{"compound": "Sn2SeTe", "system": "2D form, biaxially strained in plane by +2.4%", "method": "r2SCAN", "electron affinity χ [eV]": 3.6}
{"compound": "GeSSe", "system": "2D form, constrained to the SnSSe lattice", "method": "PBEsol", "remark": "doubtful", "electron affinity χ [eV]": 6.2}
{"compound": "InSiTe3", "system": "2D form", "method": "r2SCAN", "electron affinity χ [eV]": 4.4}
{"compound": "In2Si2P3Br3", "system": "2D form", "method": "HSE06", "remark": "doubtful", "electron affinity χ [eV]": 3.8}
{"compound": "Ge2Bi2S5", "system": "sheet", "method": "r2SCAN", "electron affinity χ [eV]": 5.0}
{"compound": "Pt3S2Te2Se2", "system": "2D form, biaxially strained in plane by +1%", "method": "optB86b-vdW", "electron affinity χ [eV]": 4.5}
{"compound": "AsTeCl", "system": "sheet", "method": "LDA", "remark": "doubtful", "electron affinity χ [eV]": 3.8}
{"compound": "PbFCl", "system": "2D form", "method": "r2SCAN", "electron affinity χ [eV]": 3.6}